DFT results

| Compound | Space group | System | Functional | Remark | Result |
|---|---|---|---|---|---|
| orthorhombic TiTaSiGe | Pmm2 | Al_Ge, doped with 12.5% aluminum | PBE | - | density of states within about 0.4 eV of the Fermi level 0.506 states/eV per atom |
| hexagonal WN | P63/mmc | - | PW91 | - | density of states within about 0.4 eV of the Fermi level 0.355 states/eV per atom |
| rhombohedral ordered GaAs0.2Sb0.8 | R3m | - | PBE+rVV10L | doubtful | density of states within about 0.4 eV of the Fermi level 0.044 states/eV per atom |
| orthorhombic ordered Mg0.5Zn0.5 | Amm2 | - | PBE | - | density of states within about 0.4 eV of the Fermi level 0.316 states/eV per atom |
| 6R-CaSi2 | R-3m | Sn substituting for Si (site 1 of 2), 1 in 16 | LDA | doubtful | density of states within about 0.4 eV of the Fermi level 0.199 states/eV per atom |
| tetragonal FePdPb4 | I422 | Cu_Fe, doped with 12.5% copper | r2SCAN | - | density of states within about 0.4 eV of the Fermi level 0.530 states/eV per atom; spin polarisation near the Fermi level -25.48 %; net spin moment of the cell 19.92 μB; largest spin moment on one atom 3.059 μB |
| monoclinic ordered Zr0.5Ti0.5Si | P21/m | Al_Si (next to 2 Si, 3 Ti and 4 Zr), doped with 12.5% aluminum | PBEsol | - | density of states within about 0.4 eV of the Fermi level 0.408 states/eV per atom |
| tetragonal Pb2CSe2 | I-4m2 | - | revPBE+D3(BJ) | - | density of states within about 0.4 eV of the Fermi level 0.225 states/eV per atom |
| tetragonal Sr2TiMoO6 | I4/m | neutral O_i, 30 atoms per supercell | r2SCAN | doubtful: the average over energy may be far from the value at the Fermi level itself, and can even change the other way | density of states within about 0.4 eV of the Fermi level 0.281 states/eV per atom |
| Ti2CuAl3 | Cm | Zn substituting for Al (next to 4 Al, 2 Cu and 6 Ti), 8.33% Zn | PBEsol | - | density of states within about 0.4 eV of the Fermi level 0.746 states/eV per atom |
| anti-CdI2-type Ti2O | - | - | PBE+U | - | density of states within about 0.4 eV of the Fermi level 0.403 states/eV per atom |
| cubic CuCr4FeS8 | F-43m | P_S (next to 3 Cr and 1 Cu), doped with 6.25% phosphorus | LDA | not the ground state | density of states within about 0.4 eV of the Fermi level 0.653 states/eV per atom; spin polarisation near the Fermi level -7.94 %; net spin moment of the cell 26.72 μB; largest spin moment on one atom 2.833 μB |
| trigonal GeSi3C3Sn | P3m1 | - | PBE | - | density of states within about 0.4 eV of the Fermi level 0.119 states/eV per atom |
| orthorhombic TiMoSi4 | F222 | - | PBEsol | - | density of states within about 0.4 eV of the Fermi level 0.376 states/eV per atom |
| orthorhombic Ag5CuSn2 | Pmm2 | Ge_Sn (site 1 of 2), doped with 25% germanium | PBEsol | doubtful | density of states within about 0.4 eV of the Fermi level 0.250 states/eV per atom |
| Si2CGe | R3m | B substituting for C (site 2 of 2), 1 in 8 | PBEsol | - | density of states within about 0.4 eV of the Fermi level 0.185 states/eV per atom |